Calculated properties

formula, space group, case, theory, remark, result
AlTi, Pnma, -, r²SCAN, -, volume per atom 16.0 Å3/atom
CrZrHf2N4, Pmm2, -, MACE-MPA-0 (machine-learned potential), -, Voigt–Reuss–Hill shear modulus 110.2 GPa; Hill Young's modulus EH 286.3 GPa; isotropic Poisson ratio (VRH) 0.299; polycrystalline longitudinal sound velocity 6.090 km s⁻¹; polycrystalline shear wave velocity 3.263 km s⁻¹; ΘD (elastic) 485.6 K
TiHfO4, P2_1/m, -, HSEsol, -, theoretical minimum direct band gap 4.455 eV
ZrHfO4, P2_1/c, -, r²SCAN, -, ΔE relative to I-4m2 10.70 meV atom⁻¹
Pt4SSe3Te4, P3m1, -, PBE+D3(BJ), -, formation energy from the elements -0.38 eV atom⁻¹
Ru4GeSi3, R3, biaxially strained by +3% in the (11-20) plane, GGA-PBE, doubtful: the gap is so narrow that the bands may be crossed or inverted, theoretical band gap 0.03 eV
Pt2Co4La3Ge6, P4mm, -, GGA-PBE, -, formation energy from the elements -0.69 eV atom⁻¹
Li3Co2NbO6, C2/m, -, GGA-PBEsol, -, average distance from the Nb site to its 6 nearest neighbors 2.009 angstrom